## TaWSe4 (P-6m2), +4.5% biaxial strain in the (0001) plane, other dimensions held
rev-vdW-DF2 results
average distance from each atom to its closest neighbor: 2.612 Å
minimum distance from Se to its nearest neighbors: 2.597 Å
maximum first-shell Se–neighbour separation r_max: 2.627 Å

## HfO2 (No. 136), with the lattice vectors of VO2
DFT-PBE results
average distance from each atom to its closest neighbor: 1.923 Å
⟨d⟩ from the Hf site to its 6 NNs: 1.935 Å

## Ni2LiAg3H4 (C2), on the lattice of Pt2LiAg3H4
DFT-PBEsol results
average distance from each atom to its closest neighbor: 1.807 Å
⟨d⟩ from the Ni site to its 2 NNs: 1.584 Å

## ordered Hf0.5Zr0.5O2 (No. 119), applied [110]–[001] shear of +1.5%
DFT-r2SCAN results
average distance from each atom to its closest neighbor: 2.066 Å
minimum distance from Hf to its nearest neighbors: 2.062 Å
maximum first-shell Hf–neighbour separation r_max: 2.128 Å

## ordered Hf0.5Ti0.5SeTe, 2D sheet, with the lattice vectors of HfZrSe2Te2
DFT-PBE results
average distance from each atom to its closest neighbor: 2.691 Å
vertical distance between the top and bottom atoms: 3.254 Å
⟨d⟩ from the Ti site to its 6 NNs: 2.722 Å

## ScTi4TaGa8 (No. 12), uniaxial [001] strain of -3%, laterally clamped
DFT-PBE results
average distance from each atom to its closest neighbor: 2.607 Å
minimum distance from Ti to its nearest neighbors: 2.652 Å
maximum first-shell Ti–neighbour separation r_max: 2.742 Å

## NiSc (No. 221), +3% (001) biaxial strain, out-of-plane dimension fixed
DFT-r2SCAN results
average distance from each atom to its closest neighbor: 2.783 Å
minimum distance from Sc to its nearest neighbors: 2.783 Å
maximum first-shell Sc–neighbour separation r_max: 2.783 Å

## Ta2NbSi6 (No. 21), +2% (001) biaxial strain, out-of-plane dimension fixed
DFT-r2SCAN results
average distance from each atom to its closest neighbor: 2.582 Å
minimum distance from Si to its nearest neighbors: 2.562 Å
maximum first-shell Si–neighbour separation r_max: 2.903 Å

## VNbMo2O10 (P4mm), +2.4% shear strain between [001] and [100]
DFT-PBE results
average distance from each atom to its closest neighbor: 1.762 Å
minimum distance from Mo to its nearest neighbors: 1.783 Å
maximum first-shell Mo–neighbour separation r_max: 1.801 Å

## PtNiAu2 (No. 10), with the lattice vectors of PtPdAu2
DFT-PBEsol results
average distance from each atom to its closest neighbor: 2.776 Å
⟨d⟩ from the Ni site to its 12 NNs: 2.809 Å

## ZnSnO3 (R32), on the lattice of CdSnO3
DFT-PBE results
average distance from each atom to its closest neighbor: 2.114 Å
⟨d⟩ from the Zn site to its 6 NNs: 2.333 Å

## CuPt (No. 187)
DFT-PBEsol results
remark: doubtful
average distance from each atom to its closest neighbor: 2.650 Å

## rock-salt VN, with the lattice vectors of VC
DFT (LDA) results
average distance from each atom to its closest neighbor: 2.044 Å
⟨d⟩ from the N site to its 6 NNs: 2.044 Å

## YLuAl2O6 (No. 121), with the lattice vectors of LaLuAl2O6
DFT-PBE results
average distance from each atom to its closest neighbor: 1.995 Å
⟨d⟩ from the Y site to its 12 NNs: 2.670 Å

## HfSi3C4 (No. 156), with the lattice vectors of TiSi3C4
DFT-PBEsol results
average distance from each atom to its closest neighbor: 1.881 Å
⟨d⟩ from the Hf site to its 4 NNs: 2.060 Å

## GeO, 2D sheet
DFT-PBEsol results
average distance from each atom to its closest neighbor: 1.943 Å
vertical distance between the top and bottom atoms: 2.274 Å
length of lattice vector a: 2.949 Å
⟨d⟩ from the O site to its 3 NNs: 1.945 Å